Computed values

4H-silicon carbide, tin-on-silicon substitution (Sn(Si)), 4H phase, neutral defect on the Si h site by r2SCAN meta-GGA → Sn displacement from the ideal lattice site 0.01 Å
cubic aluminum arsenide, tin-on-arsenic substitution (Sn(As)), net charge -1 e by r2SCAN meta-GGA → Sn displacement from the ideal lattice site 0.00 Å
zinc-blende boron arsenide, tin-on-arsenic substitution (Sn(As)), net charge -1 e by r2SCAN meta-GGA → Sn displacement from the ideal lattice site 0.00 Å